Within a search for hops corrected in HSE06 (with a learned potential, which alone relaxed some or all structures), Ni2Sc2O7 (Fd-3m) (ion: Cu, by: interstitial, directions: 1) is found to have a migration barrier for interstitial Cu along the easiest path, by HSE06 of 2.15 eV. Within r²SCAN+rVV10, the (0001) PbSbTeSeI surface (R-3m) is found to have a surface energy of 0.1 J/m2.